Computed values

1. SrCa2P2 [P-3m1]: LDA bulk elastic modulus 47 GPa
2. HfNb5Au2 [P-4m2]: GGA-PBEsol bulk elastic modulus 189 GPa
3. Ru4Al3Sn [Im-3m]: GGA-PBEsol bulk elastic modulus 219 GPa
4. ordered Hf0.5Zr2.5N [C2]: PET-OMat-S (machine-learned potential) bulk elastic modulus 137 GPa